Calculated properties

compound; symmetry; case; method; remark; result
alpha-Al2O3; R-3c; P on Al's site, net spin 1 μB at charge -3 and 0 μB at charge -4; HISS + one-dimensional multiphonon theory with HSE06 coupling; "one charge is never the lowest (negative U); an unsure charge correction; the repulsion is overstated; such values missed their lab check badly, and real capture can be far faster"; direct multiphonon electron capture cross-section at room temperature, charge state -3 3.9e-21 cm²
polar orthorhombic (Pca21) HfO2 with Sn on 18.8% of the cation sites; -; stress-free, one quasi-random Hf26Sn6O64 cell; DFT-LDA; "not checked against measurements; uncertain, as one strain is very soft"; "Hill-averaged bulk modulus 204 GPa; Hill-averaged shear modulus 111 GPa"
[La(H₂PO₄)(H₂O)₈]²⁺ dissolved in water; -; "tricapped trigonal prismatic, singlet, ligand bound by 1 phosphoryl O, protonated at phosphoryl O ×2; ligand, in any protonation state: phosphate"; ωB97M-V/SMD//B3LYP-D4 with no outer waters; -; "La partial atomic charge (IAO) 1.70 e; partial charge of the coordinated H₂PO₄ group in the intrinsic atomic orbital basis -0.66 e; mean q_IAO per H₂O ligand 0.12 e; maximum hydrogen IAO charge 0.437 e"
a shorted capacitor of tetragonal (P4mm) PbTiO3 (001) between RuO2-ended SrRuO3(001) electrodes; -; 17 cation planes thick, ending in PbO, cubic perovskite SrRuO3 strained to fit the film, abrupt single-domain model; r²SCAN+rVV10; not checked against measurements; "min. principal electrode strain for lattice matching to the film (tensile > 0) -1.0 %; major principal strain imposed on the electrode to fit the film (positive in tension) -1.0 %"